{"compound": "AgNbO4Zn", "space_group": "C2, #5", "system": "ordered variant in C2", "method": "PBEsol", "remark": "doubtful", "hole effective mass mh* harmonically averaged over directions [m₀]": 3.498}
{"compound": "As4S3Te3", "system": "two-dimensional (2D) nanosheet", "method": "WC", "remark": "doubtful", "electron affinity (EA) [eV]": 5.1}
{"compound": "C9H8BrNO2", "space_group": "P-1, #2", "system": "at 6 GPa", "method": "rVV10", "hole effective mass mh* harmonically averaged over directions [m₀]": 0.782}
{"compound": "BaGePd3", "space_group": "Imma, #74", "method": "HSE06", "average DOS within approximately ±0.2 eV of the Fermi level [states/eV per atom]": 0.374}